At the r2SCAN level, the indium arsenide (100)–CoGa interface shows an interface energy E_int of 0.813 J/m2.

At the r2SCAN level, CaSi on InAs(001) shows an interface energy E_int of -0.483 J/m2.

At the r2SCAN level, the Cd2SeTe (001)–rhodium interface shows an interface energy E_int of 0.796 J/m2.

According to r2SCAN, the Cd2SeTe (110)–scandium monosilicide interface has an interface energy E_int of -0.520 J/m2.

According to r2SCAN, the InAlAs2 (110)–tungsten disilicide interface has an interface energy E_int of 1.85 J/m2.

At the r2SCAN level, SrGe on Ge(111) shows an interface energy E_int of 0.344 J/m2.

At the r2SCAN level, the indium arsenide (110)–lead interface shows an interface energy E_int of 0.504 J/m2.

At the r2SCAN level, Pd2Si on BAs(001) shows an interface energy E_int of 0.823 J/m2.